Simulation summary

We ran LDA on r2SCAN+rVV10 geometries on a w-Al₀.₆₇Sc₀.₃₃N(0001) capacitor (Mo(110) electrodes, shorted, V = 0) (8 cation planes thick, ordered alloy with zigzag chains of the rarer cation, bcc Mo strained to fit the film, single domain, with Mg in place of all the outermost cations at its top interface) (remark: not checked against measurements; an interface reacted) and found that its ferroelectric modulation of the two-interface mean electron barrier (P↑ minus P↓) is -0.52 eV and its E_up − E_down per unit area is 0.82 J m-2.